First-principles data

With r²SCAN+rVV10, we obtain for tetragonal P42/nmc ZrO2 with Si substituting 6.25% of the cations (Zr30Si2O64 SQS supercell, one configuration, matched to the polar phase's (001) plane at +2% biaxial strain, own lowest-energy orientation) (remark: not checked against measurements; the tetragonal cell is distorted, and is tetragonal only on average) a mean optical permittivity of 4.87.